| Formula | System | Functional | Remark | Et − Ev (+4/+3), a-In2O3 [eV] |
|---|---|---|---|---|
| O-vacancy defect with NH added, near the a-HfO2/a-In2O3 heterointerface | within non-crystalline In2O3, 1.3 Å from interface no. 1 | hybrid DFT (HSE06) | one site in one model; one charge is only metastable; the glass itself may hold the carrier; the passivant doesn't stay bonded at the defect; a nearby site is lower; a lower state of another sort isn't counted; includes a wider rearrangement of the stack; its depth differs with its charge; this method missed its lab check | 2.61 |